Computed values

Task: estimate the transition-state theory on optB88-vdW//r²SCAN+rVV10 result for the reaction Ru(tmm)(CO)3 → Ru(tmm)(CO)2* + CO (Ru(tmm)(CO)3 = tricarbonyl(trimethylenemethane)ruthenium) at a full inhibitor layer of tris(dimethylamino)(methyl)silane (bound by SiMe(NMe2)3 + H* → SiC5H15N2* + C2H7N; 1.4 per nm²) on a-SiO2 slab with 4.1 surface OH per nm² (supercell area 1.45 nm², p_gas = 10 Pa) (remark: not checked against measurements; one patch of a glass that a learned potential made; the slab has a lower form; with estimated vibrations).
Answer: Arrhenius activation energy for reaction from the adsorbed state (250 °C) 1.78 eV, log10(k/s⁻¹) from the adsorbed state at 250 °C -5.2, lg(k_rev/s⁻¹), T = 250 °C 12.2 and log10 of the reaction probability at 250 °C -15.7